## Mn2P in P-62m, No. 189, arsenic incorporated on the phosphorus sublattice (site 2 of 2), 16.7% As
PBE results
remark: doubtful
unit-cell parameter a: 6.093 Å
lattice constant c: 3.324 Å

## InSc2N3 (010) in Immm, No. 71, 9.1 Å film
PBEsol results
E_vac − E_VBM: 4.12 eV